VO₂ (vanadium oxide) in I4/mmm, (100) biaxial strain, ε = -1%
functional: GGA-PBEsol
density of states within about 0.4 eV of the Fermi energy: 0.512 states/eV per atom
degree of spin polarisation around EF: 43.58 %
largest atomic spin magnetic moment: 0.706 Bohr magnetons
energy relative to the unstrained structure: 0.549 meV atom⁻¹
mean biaxial stress (tension positive): -0.328 GPa

Ti-Ta-Co compound TiTa₂Co₉ in P4/mmm
functional: GGA-PBE
density of states within about 0.4 eV of the Fermi energy: 1.081 states/eV per atom

IrVNbHfO₈ in Pmmm
functional: r²SCAN
density of states within about 0.4 eV of the Fermi energy: 0.318 states/eV per atom
degree of spin polarisation around EF: 50.59 %
largest atomic spin magnetic moment: 1.085 Bohr magnetons

Fe in I4/mmm
functional: LAK
density of states within about 0.4 eV of the Fermi energy: 1.060 states/eV per atom
largest atomic spin magnetic moment: 2.581 Bohr magnetons
expt.: Fe (γ (fcc)): ordered moment = 0.7 μB (for Fe, precipitates in fcc copper, 1.5-4.6 K, neutron diffraction)

Hf3Ta3Al2C4 in P3m1
functional: r²SCAN
density of states within about 0.4 eV of the Fermi energy: 0.280 states/eV per atom

HfZrCN in Cm, +1.6% uniaxial strain along [100], other dimensions held
functional: DFT-LDA
density of states within about 0.4 eV of the Fermi energy: 0.235 states/eV per atom
energy relative to the unstrained structure: 4.433 meV atom⁻¹
uniaxial normal stress (compression negative): 7.920 GPa

Ta₃AlC₂ (tantalum aluminum carbide) in P6₃/mmc, -1% uniaxial deformation along [0001]
functional: rev-vdW-DF2
density of states within about 0.4 eV of the Fermi energy: 0.206 states/eV per atom

ordered TiS₀.₅Se₁.₅ in P-3m1, P-3m1 ordering, 25% unlike pairs
functional: vdW-DF-C09
density of states within about 0.4 eV of the Fermi energy: 0.300 states/eV per atom
relative energy E_rel (reference: P3m1 ordering): 0.108 meV atom⁻¹

Co₃Te₄ (cobalt telluride) in Fd-3m
functional: GGA-PBE
density of states within about 0.4 eV of the Fermi energy: 0.662 states/eV per atom

Zr₂Ti₂Hf₃Si₅ (zirconium titanium hafnium silicide) in C2, external pressure of 4.5 GPa
functional: GGA-PBEsol
density of states within about 0.4 eV of the Fermi energy: 0.686 states/eV per atom

Zr2NbAl9 in C2/m
functional: r²SCAN
density of states within about 0.4 eV of the Fermi energy: 0.279 states/eV per atom

BaMo₆S₈ (barium molybdenum sulfide) in R-3
functional: BLYP
density of states within about 0.4 eV of the Fermi energy: 0.486 states/eV per atom